Calculated properties

| Crystal | Space group | Method | GaP–InP mixing energy (P42/mnm endmembers as reference) [meV per atom] |
|---|---|---|---|
| ordered In0.75Ga0.25P | Amm2 | optB88-vdW | 19.19 |